DFT results

We ran HSE12 on Cd2 O8 Pd2 Pt1 (C2/m) and found that its calculated band-gap energy is 3.0 eV. We ran DFT-LDA on Sc3Ir2Ag3 (P-62m) and found that its ΔHf is -0.6 eV/atom. We ran HSE on Bi1 Co1 Nb3 (P2_1/m) and found that its calculated band-gap energy is 0.0 eV. When Mo5 Ni2 Rh3 (Cm) (at p = 10 GPa) is calculated with HSE12s, the DOS within ~0.2 eV of EF is 0.623 states/eV per atom.